amorphous InGaZnO4, O atom (bonded to 2 In, 1 Ga and 1 Zn; 2.97 Å from the defect) at an O vacancy holding one H (charge -1; as H on metal; the missing O was bonded to 3 In; nearest metals In at 1.9 Å, In at 2.0 Å, In at 2.2 Å, Zn at 3.0 Å and In at 3.1 Å)
functional: r²SCAN
remark: not checked against measurements; a learned potential made the glass; it may ionize in a larger cell; metals trap two of the electrons, and in HSE06 such forms are almost never as stable as charge +1; without the cell's charged background, about 0.2 eV higher per unit of positive charge; with the core hole its sign may differ
ΔE_B(O 1s, initial state) with respect to the pristine-film O average: -0.24 eV
initial-state O 1s core-level binding energy shift relative to the same atom in the defect-free structure: 0.08 eV